{"compound": "Sc2AgGa2", "space_group": "C2/m", "system": "Zr substituting for Sc (next to 4 Ag and 6 Ga), 1 in 12", "method": "PBEsol", "ΔE_sub [eV]": 0.24}
{"compound": "MnGaGe", "space_group": "I4/mmm, no. 139", "method": "PBEsol", "lowest optical phonon frequency at Γ (imaginary shown as negative) [cm^-1]": 102.8}
{"compound": "RhCuSe4 (100)", "space_group": "P2/m, no. 10", "system": "14.4-Å-thick slab", "method": "r2SCAN+SOC", "density of electronic states g(E) within roughly 0.2 eV on either side of the Fermi level [states/eV per atom]": 0.523}
{"compound": "WCr4", "space_group": "I4/m, no. 87", "method": "LDA", "calculated band gap E_g [eV]": 0.00}
{"compound": "NbIr", "space_group": "Pmma", "system": "(100) surface, 6.8 Å film", "method": "rev-vdW-DF2", "density of electronic states g(E) within roughly 0.2 eV on either side of the Fermi level [states/eV per atom]": 1.148}
{"compound": "La4PoTe3", "space_group": "Pm-3m, no. 221", "method": "LAK", "density of electronic states g(E) within roughly 0.4 eV on either side of the Fermi level [states/eV per atom]": 0.635}
{"compound": "Pt4TiSi3", "space_group": "Cmm2", "method": "r²SCAN", "remark": "doubtful: the cells may differ in a second way, such as a distortion that only some of them made, so their differences needn't come from the stated change", "lattice constant a [Å]": 6.719, "unit-cell parameter b [Å]": 6.953, "average distance d_avg from Pt to the 12 nearest atoms [Å]": 2.838}
{"compound": "Ta5NbAs3P3", "space_group": "P3m1", "method": "HSE06", "density of electronic states g(E) within roughly 0.4 eV on either side of the Fermi level [states/eV per atom]": 0.129}
{"compound": "MgZn2Se3 (100)", "space_group": "I-4m2, no. 119", "system": "6.1-Å-thick slab", "method": "HSE03", "remark": "doubtful: it includes the strain energy of another functional's geometry", "surface energy per unit area [J/m2]": 0.43}
{"compound": "V2GaC", "space_group": "P63/mmc, no. 194", "method": "rev-vdW-DF2", "density of electronic states g(E) within roughly 0.2 eV on either side of the Fermi level [states/eV per atom]": 0.586}
{"compound": "Sr3RhN3 (0001)", "space_group": "P63/m, no. 176", "system": "10.5-Å-thick slab", "method": "HSE06", "ionization potential (IP) [eV]": 2.99}
{"compound": "In3S4", "space_group": "I41/amd", "system": "Ga substituting for In (6-fold site), 1 in 12", "method": "PET-MAD-S 1.6 (machine-learned potential)", "remark": "doubtful", "ΔE_sub [eV]": -0.48}
{"compound": "Mg2Ge3O8", "space_group": "P63mc, no. 186", "system": "Cu(Mg) center (4-fold site), 1/4 substitution", "method": "r2SCAN+D3(BJ)-ATM", "ΔE_sub [eV]": 5.34}
{"compound": "La2Ir2Pt4Zn", "space_group": "C2/m, no. 12", "method": "HSE06", "density of electronic states g(E) within roughly 0.4 eV on either side of the Fermi level [states/eV per atom]": 0.498}
{"compound": "InGa2Al3P6", "space_group": "P3m1, no. 156", "system": "Ga(P)× center (next to 4 Ga), 48-atom supercell, referenced to the pure elements", "method": "OFR2", "remark": "doubtful: it includes the strain energy of another functional's geometry", "formation energy E_f [eV]": 2.21}
{"compound": "Cd5HgTe6", "space_group": "P31m, no. 157", "method": "MVS", "CBM effective mass [m_e]": 0.16}
{"compound": "Ni2CuIn (100)", "space_group": "I-4m2, no. 119", "system": "5.6-Å-thick slab", "method": "LDA", "density of electronic states g(E) within roughly 0.2 eV on either side of the Fermi level [states/eV per atom]": 1.038}
{"compound": "RbAmO2F2", "space_group": "R-3m", "system": "(11-20) surface, 4.2 Å film", "method": "HSE06", "remark": "doubtful: it includes the strain energy of another functional's geometry", "surface energy per unit area [J/m2]": 0.18}
{"compound": "BaZrP2 (11-20)", "space_group": "R-3m, no. 166", "system": "5.9-Å-thick slab", "method": "r²SCAN", "vacuum work function [eV]": 3.39}
{"compound": "MgHf2O5", "space_group": "Cmc21", "system": "neutral H interstitial, 32-atom cell", "method": "HSE06", "calculated max. energy gap near E_F [eV]": 4.183, "calculated energy gap between occupied and unoccupied states [eV]": 1.154, "net magnetic moment of the simulation cell (spin only) [μB]": 1, "highest spin moment of any atom [μB]": 0.097}
{"compound": "Ir3Ni", "space_group": "I4/mmm, no. 139", "method": "r²SCAN", "density of electronic states g(E) within roughly 0.2 eV on either side of the Fermi level [states/eV per atom]": 1.224, "average electron speed at the Fermi level [10⁵ m/s]": 3.765}
{"compound": "SrFeRhAs2 (100)", "space_group": "I-4m2, no. 119", "system": "6.0-Å-thick slab", "method": "r²SCAN", "avg. NN distance r_NN [Å]": 2.538, "film thickness (nucleus to nucleus) [Å]": 4.287, "separation of the closest pair of atoms [Å]": 2.314}
{"compound": "Y2FeC2", "space_group": "C2/m, no. 12", "method": "HSE12", "density of electronic states g(E) within roughly 0.4 eV on either side of the Fermi level [states/eV per atom]": 0.248, "spin polarization P close to the Fermi level [%]": -30.20, "highest spin moment of any atom [μB]": 2.470}
{"compound": "AlGeP", "space_group": "P3m1, no. 156", "method": "LDA", "calculated max. energy gap near E_F [eV]": 0.683, "calculated energy gap between occupied and unoccupied states [eV]": 0.683}